Formula; System; Theory; Remark; Result
amorphous Ga-Zn oxide (Ga:Zn = 2:1); "O atom (bonded to 3 Ga; 3.51 Å from the defect) at an O vacancy holding one H (charge -1; as H on metal; the missing O was bonded to 3 Ga; nearest metals Ga at 1.7 Å, Ga at 1.8 Å, Ga at 2.2 Å, Zn at 2.9 Å and Ga at 3.1 Å)"; LAK on r²SCAN geometries; "such values missed their lab check; a learned potential made the glass; metals trap two of the electrons"; nuclear quadrupole coupling constant C_Q of ¹⁷O 5.51 MHz
glassy In2O3; "O atom (bonded to 3 In; 3.95 Å from the defect) at an O vacancy (charge +2; the missing O was bonded to 4 In; nearest metals In at 2.4 Å, In at 2.4 Å, In at 2.4 Å, In at 2.5 Å and In at 3.1 Å)"; LAK on r²SCAN geometries; "such values missed their lab check; a learned potential made the glass"; nuclear quadrupole coupling constant C_Q of ¹⁷O 4.11 MHz
amorphous indium gallium zinc oxide with an atomic ratio of In:Ga:Zn = 2:1:3; "O atom (neighbours Zn at 1.92 Å (which has 4 O), Zn at 1.93 Å (4 O), In at 2.08 Å (5 O); 2.77 Å from the defect) at an O vacancy holding one H (charge -1; as H on metal; the missing O was bonded to 3 In and 1 Zn; nearest metals In at 2.0 Å, In at 2.1 Å, Zn at 2.4 Å, Zn at 3.2 Å and Zn at 3.2 Å)"; HSE06 on r²SCAN geometries; "such values missed their lab check; a learned potential made the glass; it may ionize in a larger cell; metals trap two of the electrons, and in HSE06 such forms are almost never as stable as charge +1; includes a lasting rearrangement of the glass"; "nuclear quadrupole coupling constant C_Q of ¹⁷O 4.25 MHz; η (EFG) 0.77"
amorphous In-Zn oxide (In:Zn = 1:5); "O atom (bonded to 4 Zn; 2.59 Å from the defect) at interstitial H (charge -1; as H on metal; nearest metals Zn at 1.7 Å, Zn at 1.8 Å, Zn at 2.2 Å, Zn at 2.7 Å and Zn at 2.7 Å)"; LAK on r²SCAN geometries; "such values missed their lab check; a learned potential made the glass; usually not the lowest form at this charge"; nuclear quadrupole coupling constant C_Q of ¹⁷O 2.17 MHz
amorphous Ga-Zn-O with Ga:Zn = 1:5; "O atom (bonded to 4 Zn; 2.92 Å from the defect) at an O vacancy (charge +2; the missing O was bonded to 1 Ga and 2 Zn; nearest metals Zn at 2.2 Å, Zn at 2.3 Å, Ga at 2.7 Å, Ga at 3.1 Å and Zn at 3.3 Å)"; r²SCAN; "such values missed their lab check; a learned potential made the glass; includes a lasting rearrangement of the glass"; "nuclear quadrupole coupling constant C_Q of ¹⁷O 4.53 MHz; η (EFG) 0.66"
amorphous In-Ga-O with In:Ga = 1:5; "O atom (bonded to 2 In and 1 Ga; 3.51 Å from the defect) at interstitial H (charge -1; as a hydroxyl; nearest metals Ga at 2.3 Å, Ga at 2.8 Å, Ga at 2.8 Å, Ga at 2.8 Å and Ga at 3.2 Å)"; r²SCAN; "such values missed their lab check; a learned potential made the glass; the structure isn't a minimum in HSE06; metals trap two of the electrons, and in HSE06 such forms are almost never as stable as charge +1"; "nuclear quadrupole coupling constant C_Q of ¹⁷O 5.51 MHz; η (EFG) 0.24"
amorphous In-Zn-O with In:Zn = 1:2; O atom (bonded to 1 In and 3 Zn at 1.97 to 2.44 Å), pristine, quenched model 3; LAK on r²SCAN geometries; "such values missed their lab check; a learned potential made the glass"; nuclear quadrupole coupling constant C_Q of ¹⁷O 2.59 MHz
amorphous In-Zn-O with In:Zn = 2:1; "O atom (bonded to 1 In and 3 Zn; 2.87 Å from the defect) at interstitial H (charge -1; as a hydroxyl; nearest metals Zn at 2.5 Å, Zn at 2.6 Å, Zn at 2.6 Å, In at 2.7 Å and In at 2.8 Å)"; HSE06 on r²SCAN geometries; "such values missed their lab check; a learned potential made the glass; it may ionize in a larger cell; metals trap two of the electrons, and in HSE06 such forms are almost never as stable as charge +1"; nuclear quadrupole coupling constant C_Q of ¹⁷O -2.27 MHz
amorphous indium gallium zinc oxide with an atomic ratio of In:Ga:Zn = 1:4:1; "O atom (bonded to 1 In and 2 Ga; 2.98 Å from the defect) at interstitial H (charge -1; as H on metal; nearest metals Ga at 1.8 Å, In at 1.9 Å, Ga at 2.2 Å, Ga at 3.2 Å and Ga at 3.3 Å)"; HSE06 on r²SCAN geometries; "such values missed their lab check; a learned potential made the glass; usually not the lowest form at this charge; includes a lasting rearrangement of the glass"; nuclear quadrupole coupling constant C_Q of ¹⁷O -6.05 MHz
amorphous Ga-Zn-O with Ga:Zn = 1:2; "O atom (bonded to 2 Ga and 1 Zn; 2.81 Å from the defect) at interstitial H (charge +1; as a hydroxyl; nearest metals Ga at 2.4 Å, Zn at 2.4 Å, Zn at 2.5 Å, Zn at 2.9 Å and Zn at 3.0 Å)"; r²SCAN; "such values missed their lab check; a learned potential made the glass; includes a lasting rearrangement of the glass"; "nuclear quadrupole coupling constant C_Q of ¹⁷O 3.89 MHz; η (EFG) 0.51"
amorphous In-Ga oxide (In:Ga = 2:1); "O atom (bonded to 2 In and 2 Ga; to 2 In and 1 Ga without the defect; 3.94 Å from the defect) at an O vacancy holding one H (charge -1; as H on metal; the missing O was bonded to 2 In and 1 Ga; nearest metals Ga at 1.8 Å, In at 2.0 Å, In at 2.4 Å, In at 3.4 Å and In at 3.5 Å)"; r²SCAN; "such values missed their lab check; a learned potential made the glass; it may ionize in a larger cell; metals trap two of the electrons, and in HSE06 such forms are almost never as stable as charge +1; includes a lasting rearrangement of the glass"; "nuclear quadrupole coupling constant C_Q of ¹⁷O -1.84 MHz; η (EFG) 0.60"
glassy Ga2O3; "O atom (bonded to 3 Ga; 3.48 Å from the defect) at an O vacancy holding one H (charge +1; as H on metal; the missing O was bonded to 3 Ga; nearest metals Ga at 1.9 Å, Ga at 2.2 Å, Ga at 2.2 Å, Ga at 3.2 Å and Ga at 3.4 Å)"; r²SCAN; "such values missed their lab check; a learned potential made the glass"; "nuclear quadrupole coupling constant C_Q of ¹⁷O 6.14 MHz; η (EFG) 0.55"
amorphous Ga-Zn oxide (Ga:Zn = 5:1); "O atom (bonded to 1 Ga and 2 Zn; 3.96 Å from the defect) at interstitial H (charge -1; as H on metal; nearest metals Ga at 1.5 Å, Ga at 2.4 Å, Ga at 2.6 Å, Ga at 3.0 Å and Ga at 3.1 Å)"; LAK on r²SCAN geometries; "such values missed their lab check; a learned potential made the glass; usually not the lowest form at this charge"; nuclear quadrupole coupling constant C_Q of ¹⁷O 4.44 MHz
amorphous In-Ga-Zn oxide (In:Ga:Zn = 2:3:1); "O atom (bonded to 3 In; to 3 In and 1 Zn without the defect; 3.38 Å from the defect) at an O vacancy with one H 2.9 Å away (charge -1; as H on metal; the missing O was bonded to 2 In and 2 Ga; the metals nearest to the vacant site are Zn at 0.9 Å, In at 2.2 Å, In at 2.4 Å, Ga at 2.6 Å and Zn at 3.4 Å)"; HSE06 on r²SCAN geometries; "such values missed their lab check; a learned potential made the glass; metals trap two of the electrons, and in HSE06 such forms are almost never as stable as charge +1"; nuclear quadrupole coupling constant C_Q of ¹⁷O 6.28 MHz
amorphous indium gallium zinc oxide with an atomic ratio of In:Ga:Zn = 3:2:1; "O atom (bonded to 2 Ga and 1 Zn; 2.99 Å from the defect) at an O vacancy with one H 2.9 Å away (charge -1; as H on metal; the missing O was bonded to 1 In, 1 Ga and 2 Zn; the metals nearest to the vacant site are Ga at 1.7 Å, In at 1.9 Å, Zn at 2.2 Å, Zn at 2.3 Å and In at 3.6 Å)"; HSE06 on r²SCAN geometries; "such values missed their lab check; a learned potential made the glass; it may ionize in a larger cell; metals trap two of the electrons, and in HSE06 such forms are almost never as stable as charge +1"; nuclear quadrupole coupling constant C_Q of ¹⁷O 6.34 MHz
amorphous indium gallium zinc oxide with an atomic ratio of In:Ga:Zn = 5:1:6; "O atom (of a hydroxyl; neighbours In at 2.18 Å (which has 5 O), In at 2.22 Å (6 O), In at 2.55 Å (6 O); H at 0.971 Å; 0.97 Å from the defect) at interstitial H (charge +1; as a hydroxyl; nearest metals In at 2.6 Å, In at 2.7 Å, In at 2.7 Å, Zn at 2.9 Å and Ga at 2.9 Å)"; r²SCAN; "such values missed their lab check; a learned potential made the glass; includes a lasting rearrangement of the glass"; "nuclear quadrupole coupling constant C_Q of ¹⁷O -5.90 MHz; η (EFG) 0.70"
amorphous indium gallium zinc oxide with an atomic ratio of In:Ga:Zn = 3:1:1; "O atom (bonded to 2 In and 2 Ga; 3.39 Å from the defect) at an O vacancy holding two H (charge +2; as one H on metal and a hydroxyl; the missing O was bonded to 4 In; nearest metals In at 2.1 Å, In at 2.5 Å, In at 2.6 Å, In at 3.1 Å and In at 3.7 Å)"; LAK on r²SCAN geometries; "such values missed their lab check; a learned potential made the glass; the sign means little, as η is near 1"; nuclear quadrupole coupling constant C_Q of ¹⁷O -1.13 MHz
amorphous In-Ga oxide (In:Ga = 1:2); "O atom (bonded to 1 In and 2 Ga; 3.81 Å from the defect) at interstitial H (charge +1; as a hydroxyl; nearest metals Ga at 2.4 Å, Ga at 2.5 Å, In at 2.6 Å, Ga at 2.9 Å and In at 3.3 Å)"; r²SCAN; "such values missed their lab check; a learned potential made the glass; includes a lasting rearrangement of the glass"; "nuclear quadrupole coupling constant C_Q of ¹⁷O -5.99 MHz; η (EFG) 0.41"
amorphous In-Ga-O with In:Ga = 1:1; "O atom (bonded to 2 In and 1 Ga; 2.71 Å from the defect) at an O vacancy (charge +2; the missing O was bonded to 3 In and 1 Ga; nearest metals In at 2.4 Å, In at 2.5 Å, Ga at 2.7 Å, In at 2.7 Å and Ga at 3.2 Å)"; LAK on r²SCAN geometries; "such values missed their lab check; a learned potential made the glass; the structure isn't a minimum in HSE06"; nuclear quadrupole coupling constant C_Q of ¹⁷O 3.83 MHz
amorphous indium gallium zinc oxide with an atomic ratio of In:Ga:Zn = 2:1:1; "O atom (bonded to 2 In, 1 Ga and 1 Zn; 2.57 Å from the defect) at an O vacancy holding one H (charge -1; as H on metal; the missing O was bonded to 1 In, 1 Ga and 1 Zn; nearest metals Ga at 1.5 Å, In at 1.9 Å, Zn at 2.4 Å, Ga at 3.4 Å and Ga at 3.6 Å)"; r²SCAN; "such values missed their lab check; a learned potential made the glass; it may ionize in a larger cell; metals trap two of the electrons, and in HSE06 such forms are almost never as stable as charge +1"; "nuclear quadrupole coupling constant C_Q of ¹⁷O -2.38 MHz; η (EFG) 0.53"
amorphous indium gallium zinc oxide with an atomic ratio of In:Ga:Zn = 1:3:6; "O atom (bonded to 1 Ga and 2 Zn; 3.80 Å from the defect) at interstitial H (charge -1; as a hydroxyl; nearest metals Zn at 2.5 Å, Zn at 2.6 Å, In at 2.7 Å, In at 2.8 Å and In at 3.1 Å)"; HSE06 on r²SCAN geometries; "such values missed their lab check; a learned potential made the glass; metals trap two of the electrons, and in HSE06 such forms are almost never as stable as charge +1"; nuclear quadrupole coupling constant C_Q of ¹⁷O 4.86 MHz
amorphous Ga-Zn-O with Ga:Zn = 1:1; "O atom (bonded to 2 Ga and 1 Zn; 3.06 Å from the defect) at an O vacancy (charge +2; the missing O was bonded to 2 Ga and 1 Zn; nearest metals Ga at 2.0 Å, Ga at 2.1 Å, Zn at 2.5 Å, Ga at 3.3 Å and Ga at 3.4 Å)"; r²SCAN; "such values missed their lab check; a learned potential made the glass"; "nuclear quadrupole coupling constant C_Q of ¹⁷O 5.81 MHz; η (EFG) 0.28"
amorphous indium gallium zinc oxide with an atomic ratio of In:Ga:Zn = 4:1:1; "O atom (bonded to 4 In; to 2 In and 1 Ga without the defect; 1.73 Å from the defect) at an O vacancy (charge +2; the missing O was bonded to 4 In; nearest metals In at 2.0 Å, In at 2.3 Å, In at 2.5 Å, In at 2.6 Å and In at 3.1 Å)"; r²SCAN; "such values missed their lab check; a learned potential made the glass; includes a lasting rearrangement of the glass"; "nuclear quadrupole coupling constant C_Q of ¹⁷O 3.72 MHz; η (EFG) 0.34"
amorphous In-Ga-O with In:Ga = 3:1; O atom (bonded to 1 In and 2 Ga at 1.83 to 2.16 Å), pristine, quenched model 7; r²SCAN with semicore states; "such values missed their lab check; a learned potential made the glass"; nuclear quadrupole coupling constant C_Q of ¹⁷O -4.18 MHz